First-principles data

r2SCAN predicts that a F–P defect pair ($\mathrm{F_{i}}$–$\mathrm{P_{N}}$) in GaN (gallium nitride) (net charge +3 e) (remark: such values missed their lab check, which had only other elements) has a ΔE$_{B}$(Ga 2p) w.r.t. perfect bulk (initial-state approx., 1 atom, 2.1 Å from defect center) of 2.00 eV, a ΔE$_{B}$(Ga 2p) w.r.t. perfect bulk (initial-state approx., 1 atom, 2.2 Å from defect center) of 1.65 eV, a ΔE$_{B}$(Ga 2p) w.r.t. perfect bulk (initial-state approx., 1 atom, 2.3 Å from defect center) of 2.10 eV, a ΔE$_{B}$(Ga 2p) w.r.t. perfect bulk (initial-state approx., 1 atom, 2.9 Å from defect center) of 1.49 eV, an initial-state Ga 2p BE shift vs. pristine bulk (one atom at 3.5 Å from the defect center, lower-valued of 2 distinct environments there) of 1.10 eV and an initial-state ΔE$_{B}$(Ga 2p) w.r.t. perfect crystal (one atom at r = 3.5 Å from defect center, higher-valued of 2 site types at this r) of 1.64 eV.
r2SCAN predicts that a vanadium-for-Ga substitution in beta-gallium oxide (space group C2/m) (defect charge +2, Ga site with CN = 4, host d(Ga–O) = 1.84–1.87 Å) (remark: such values missed their lab check, which had only other elements) has a ΔE$_{B}$(Ga 2p) relative to the perfect crystal (initial state, mean of 2 atoms 3.1 Å from the defect centre) of 1.00 eV, an initial-state Ga 2p BE shift vs. pristine bulk (one atom at 3.4 Å from the defect center, lower-valued of 2 distinct environments there) of 0.70 eV and an initial-state ΔE$_{B}$(Ga 2p) w.r.t. perfect crystal (avg. of 2 atoms at r = 3.4 Å from defect center, higher-valued of 2 site types at this r) of 0.86 eV.